DFT results

Within DFT (LDA), trigonal Al1 B1 C1 Se1 (space group P3m1) (fixed AlBCS cell) is found to have an electronic DOS in a window of about ±0.2 eV centered on the Fermi energy of 0.241 states/eV per atom and an average Fermi velocity of 9.982 10⁵ m/s.
rhombohedral Ag1 H3 Li1 (space group R3c) was studied in DFT-PBEsol, where its electronic DOS in a window of about ±0.2 eV centered on the Fermi energy equals 0.109 states/eV per atom.
hexagonal N4 Nb2 Ta1 Zr1 (space group P-6m2) (under uniaxial strain of +3% in the [0001] direction) was studied in r²SCAN+rVV10, where its electronic DOS in a window of about ±0.2 eV centered on the Fermi energy equals 0.220 states/eV per atom.
trigonal Au1 Cd1 Sn2 (space group P-3m1) was studied in DFT-PBEsol, where its electronic DOS in a window of about ±0.2 eV centered on the Fermi energy equals 0.374 states/eV per atom, its polycrystalline shear modulus in the Voigt-Reuss-Hill approximation equals 17.67 GPa, its E_VRH equals 48.50 GPa, its elastic stiffness coefficient c11 equals 85.98 GPa, its elastic stiffness coefficient c12 equals 58.29 GPa and its elastic stiffness coefficient c13 equals 43.53 GPa.
trigonal Cu4 S2 Se1 Te1 (space group P3m1) was studied in DFT-PBEsol, where its electronic DOS in a window of about ±0.2 eV centered on the Fermi energy equals 0.698 states/eV per atom.
Ti (space group P6/mmm) (at 8 GPa) was studied in rev-vdW-DF2 (remark: doubtful: the average over energy may be far from the value at the Fermi level itself, and can even change the other way), where its electronic DOS in a window of about ±0.2 eV centered on the Fermi energy equals 0.955 states/eV per atom.
monoclinic Mo5 W2 (space group C2/m) (at a pressure of 7.5 GPa) was studied in DFT-r2SCAN, where its electronic DOS in a window of about ±0.2 eV centered on the Fermi energy equals 0.519 states/eV per atom.
C15 Pt2La was studied in DFT-r2SCAN, where its electronic DOS in a window of about ±0.2 eV centered on the Fermi energy equals 0.362 states/eV per atom.
A freestanding sheet of Nb1 S6 W2 (under an in-plane biaxial strain of +1%) was studied in DFT-PBE, where its electronic DOS in a window of about ±0.2 eV centered on the Fermi energy equals 0.316 states/eV per atom.
Within DFT-PBEsol, rhombohedral C5 Hf2 W1 Zr2 (space group R-3m) ((0001) plane strained biaxially by +1%, remaining dimensions unchanged) is found to have an electronic DOS in a window of about ±0.2 eV centered on the Fermi energy of 0.232 states/eV per atom, an energy difference ΔE with respect to the unstrained lattice of 4.630 meV atom⁻¹ and an average in-plane stress (σxx + σyy)/2 (tensile > 0) of 6.198 GPa.
trigonal ordered Ta0.5Nb0.5N (space group P3m1) was studied in rev-vdW-DF2, where its electronic DOS in a window of about ±0.2 eV centered on the Fermi energy equals 0.249 states/eV per atom and its average Fermi velocity equals 3.270 10⁵ m/s.
rhombohedral C1 Si1 Sn2 (space group R3m) (+1% (0001) biaxial strain) was studied in DFT-r2SCAN, where its electronic DOS in a window of about ±0.2 eV centered on the Fermi energy equals 0.168 states/eV per atom and its average Fermi velocity equals 3.930 10⁵ m/s.
A sheet of NaGaSe2 was studied in DFT-PBEsol, where its electronic DOS in a window of about ±0.2 eV centered on the Fermi energy equals 1.315 states/eV per atom.
Within SCAN, tetragonal Co1 Hf1 Li2 P2 (space group P-4m2) is found to have an electronic DOS in a window of about ±0.2 eV centered on the Fermi energy of 0.241 states/eV per atom, a spin polarisation near the Fermi level of -93.90 % and a highest spin moment of any atom of 1.450 μ_B.
Within DFT-PBEsol, trigonal B1 In1 Sb2 (space group P3m1) (-1.6% (11-20) biaxial strain) (remark: doubtful: the k-mesh, or the interpolation on it, may be too coarse) is found to have an electronic DOS in a window of about ±0.2 eV centered on the Fermi energy of 0.260 states/eV per atom.
Within DFT-PBEsol, rhombohedral Hf4 Si5 W1 (space group R-3m) is found to have an electronic DOS in a window of about ±0.2 eV centered on the Fermi energy of 0.291 states/eV per atom.
Within LAK, hexagonal ordered Hf0.5Zr0.5N (space group P-6m2) (+2.4% (0001) biaxial strain) is found to have an electronic DOS in a window of about ±0.2 eV centered on the Fermi energy of 0.241 states/eV per atom, an energy difference ΔE with respect to the unstrained lattice of 25.51 meV atom⁻¹ and an average in-plane stress (σxx + σyy)/2 (tensile > 0) of 13.81 GPa.
monoclinic Nb1 Ni2 Zr1 (space group Pm) was studied in DFT-PBEsol, where its electronic DOS in a window of about ±0.2 eV centered on the Fermi energy equals 1.100 states/eV per atom and its average Fermi velocity equals 1.890 10⁵ m/s.
Within AM05, TaSi4C5 (space group Imm2) is found to have an electronic DOS in a window of about ±0.2 eV centered on the Fermi energy of 0.196 states/eV per atom.
Within DFT (LDA), hexagonal Nb1 S2 (space group P63/mmc) (at a pressure of 8 GPa) is found to have an electronic DOS in a window of about ±0.2 eV centered on the Fermi energy of 0.836 states/eV per atom.
Within DFT-PBEsol, cubic La1 O1 (space group Fm-3m) (remark: doubtful) is found to have an electronic DOS in a window of about ±0.2 eV centered on the Fermi energy of 0.488 states/eV per atom.
orthorhombic Ag2 Cu1 Sn1 (space group Pmm2) was studied in DFT-PBEsol, where its electronic DOS in a window of about ±0.2 eV centered on the Fermi energy equals 0.278 states/eV per atom.
IrInP (space group F-43m) was studied in DFT-PBE, where its electronic DOS in a window of about ±0.2 eV centered on the Fermi energy equals 0.535 states/eV per atom and its average Fermi velocity equals 5.570 10⁵ m/s.
Within DFT-PBE, trigonal Mo1 S2 Se2 Ta1 (space group P3m1) ((0001) plane strained biaxially by -4.5%, remaining dimensions unchanged) is found to have an electronic DOS in a window of about ±0.2 eV centered on the Fermi energy of 0.488 states/eV per atom.
orthorhombic C1 Hf2 N3 Ti2 (space group Pmm2) was studied in WC, where its electronic DOS in a window of about ±0.2 eV centered on the Fermi energy equals 0.363 states/eV per atom.
Within LAK, monoclinic Ag1 S1 (space group C2/c) is found to have an electronic DOS in a window of about ±0.2 eV centered on the Fermi energy of 0.357 states/eV per atom and an average Fermi velocity of 5.876 10⁵ m/s.
orthorhombic Ag3 Al2 Ni3 (space group Pmm2) (+1% (001) biaxial strain) was studied in DFT-PBE, where its electronic DOS in a window of about ±0.2 eV centered on the Fermi energy equals 0.578 states/eV per atom, its energy difference ΔE with respect to the unstrained lattice equals 1.405 meV atom⁻¹ and its average in-plane stress (σxx + σyy)/2 (tensile > 0) equals 1.590 GPa.
Within DFT-PBEsol, tetragonal Bi1 Fe2 La1 O6 (space group P4/mmm) is found to have an electronic DOS in a window of about ±0.2 eV centered on the Fermi energy of 0.502 states/eV per atom, a spin polarisation near the Fermi level of -66.20 % and a highest spin moment of any atom of 2.506 μ_B.
tetragonal Al4 Cu1 Ir1 (space group P4/mmm) was studied in DFT-PBE, where its electronic DOS in a window of about ±0.2 eV centered on the Fermi energy equals 0.410 states/eV per atom.
Within DFT-PBEsol, hexagonal C1 In1 Ti2 (space group P63/mmc) is found to have an electronic DOS in a window of about ±0.2 eV centered on the Fermi energy of 0.308 states/eV per atom.
Within DFT-PBEsol, Zr2Ag (space group I4/mmm) (at 4.5 GPa) is found to have an electronic DOS in a window of about ±0.2 eV centered on the Fermi energy of 0.686 states/eV per atom, an average Fermi velocity of 4.098 10⁵ m/s, a ħω_p (directional average) of 4.478 eV, a free-carrier plasma energy in the ab plane of 4.306 eV, a Drude plasma energy ħω_p along the c axis of 4.803 eV and an orientation-averaged ρλ product of 12.41 10⁻¹⁶ Ω m².
Within TPSS, In5PSb4 (space group R3m) (remark: doubtful) is found to have an electronic DOS in a window of about ±0.2 eV centered on the Fermi energy of 0.042 states/eV per atom.